| formula | space group | method | remark | net moment [μB/atom] |
|---|---|---|---|---|
| cubic magnesium dinitrate | Pa-3 | r2SCAN | - | 0.00 |
| niobium trisulphide-I | - | r2SCAN | - | 0.00 |
| 3R-CuRhO2 | - | r2SCAN | - | 0.00 |
| triclinic La35LuMo6O72 | P1 | r2SCAN | - | 0.00 |
| ZrIrAl5 | P4/mmm | r2SCAN | - | 0.00 |
| tetragonal Zr5RuSb2 | I4/mcm | r2SCAN | - | 0.00 |
| In2SnTe | I-42d | r²SCAN+rVV10 | - | 0.00 |
| Bi7IrAs8S24 | P1 | r²SCAN+rVV10 | - | 0.00 |
| tetragonal ordered CdSe0.5S0.5 | P-4m2 | r2SCAN | - | 0.00 |
| NaVTeO6 | P-31c | r2SCAN | - | 0.00 |
| hexagonal Sc2Ni3Ru | P63/mmc | r2SCAN | the magnetic order is undecided | 0.08 |
| orthorhombic Y3Cu4Ge4 | Immm | r2SCAN | - | 0.00 |